crystal & space group & case & method & remark & γ$_{surf}$ [J/m²] \\
\hline
Cu2 Sr2 Zn1 & Immm, #71 & (100)-oriented surface, 6.3 Å thick layer & HISS & doubtful: it includes the strain energy of another functional's geometry & 0.65 \\
C1 N1 Ti2 W2 & I$\bar{4}$m2, #119 & (100)-oriented surface, 6.3 Å thick layer & PET-OMAD-S (machine-learned potential) & - & 2.27 \\
Hg3 S1 Te2 & Imm2, #44 & (100)-oriented surface, 4.5 Å thick layer & LDA & - & 0.23 \\
Co4 Fe1 Ni1 & P3m1, #156 & (11$\bar{2}$0)-oriented surface, 7.4 Å thick layer & MEAM (force field) & - & 2.11 \\